Formula & System & Method & Shortest bond length from Zr to the ligand's alcohol O [Å] & Longest bond length from Zr to the ligand's alcohol O [Å] & Bond length from Zr to the ligand's carboxyl O [Å] & Bond length from Zr to the ligand's amine N [Å] & Bond length from Zr to hydroxide [Å] & Shortest bond length from Zr to water [Å] \\
\hline
aqueous [Zr(C6H10NO4)(OH)(H2O)2] & capped octahedral, singlet, ligand bound by 2 alcohol O, 1 amine N and 1 carboxyl O; ligand, in any protonation state: bicinate & B3LYP-D4/C-PCM with no outer waters & 2.012 & 2.056 & 2.153 & 2.483 & 2.084 & 2.351 \\